Formula, Symmetry, Functional, Remark, Result
Σ83 (119)[1-10] symmetric tilt grain boundary in rock-salt HfN, -, r²SCAN, may depend on the cell's size, shortest Hf-Hf distance 2.99 Å; shortest Hf-N distance 2.06 Å; shortest N-N distance 3.02 Å
Hf2Zn, I4/mmm, rev-vdW-DF2, -, shortest Hf-Hf distance 3.067 Å; shortest Hf-Zn distance 2.896 Å; shortest Zn-Zn distance 3.220 Å